{"formula": "indium selenide (In3Se4)", "case": "neutral Se-site vacancy (6-fold site) in a sheet, periodic cell with 28 atoms", "xc": "SCAN+rVV10", "D(E) averaged from about 0.4 eV below to about 0.4 eV above EF [states/eV per atom]": 0.140}
{"formula": "gold indium tin antimonide (Au4In3Sn2Sb)", "sg": "P3m1, #156", "case": "neutral Au-on-In antisite defect (site 1 of 3), vs. pure elements, 30 atoms/cell", "xc": "DFT-PBEsol", "formation enthalpy [eV]": 0.50}
{"formula": "gadolinium palladium silicide (GdPd2Si2)", "sg": "Fmmm, #69", "xc": "PBEsol+SOC", "magnetic moment per atom [μB per atom]": 1.40}
{"formula": "Bi2OS2", "sg": "Cmme", "case": "Si substituting for S (4-fold site), 1 in 12", "xc": "rVV10", "remark": "doubtful: the moment doesn't fit the electron count, so bands are partly filled on this k-mesh", "net spin magnetisation per cell [μB]": 1.319, "largest local magnetic moment (spin contribution) [μB]": 0.479}